Computed values

According to TASK, the (001) surface of TlCl (space group Fm-3m) (15.8 Å film) has an electron affinity of 1.19 eV.
At the DFT (PBEsol) level, a (101) film of Ca3W2N6 (about 8 Å thick (on the ordered crystal's own axes), with As for the outermost N) shows an electron affinity of 4.31 eV.
At the r2SCAN+D3(BJ)+SOC level, the (100) surface of α-YSF (space group P4/nmm) (3.7 Å film) shows an electron affinity of 3.12 eV.
At the HSE06 hybrid DFT level, Hg1 Mg2 Se3 (010) (space group Cc, No. 9) (t_film = 19.1 Å) shows an electron affinity of 4.20 eV.